First-principles data

With HSE06 on r2SCAN+rVV10 geometries, we obtain for single-layer GaInS2Se with the α-In2Se3 structure, layer sequence S–Ga–Se–In–S from the bottom (initialized polar with the tetrahedrally coordinated metal underneath the octahedrally coordinated one, then relaxed) (remark: not checked against measurements; another form is lower than the polar one) an out-of-plane dipole moment per unit area P_2D (positive upward) of -14.32 pC/m and a vacuum-to-vacuum electrostatic potential step (top minus bottom) of -1.617 V.